DFT results

CMoNTi (space group P4mm, No. 99) by PBEsol => volume 9.8 Å³ per atom
Hf$_{2}$MnV$_{3}$ (space group R-3m, No. 166) by r2SCAN => volume 15.5 Å³ per atom
ScIn2N3 (space group Imm2) by r2SCAN => volume 15.2 Å³ per atom
KLiMgTe2 (space group Cm) by r2SCAN => volume 31.6 Å³ per atom